Computed values

Formula	Space group	System	Method	Remark	a_iso(⁶⁷Zn) [MHz]	Axial component (A∥ − A_iso)/2 of the ⁶⁷Zn hyperfine tensor [MHz]
wurtzite ZnO	P63mc	Tc on Zn's site, charge +1, spin 2, about Cs symmetry, nucleus: Zn with 4 O at 1.93 to 2.03 Å, 2.99 Å from the atom with the most spin, mean of 2 alike	HSE06	the isotropic part lacks core polarization	3.65	0.14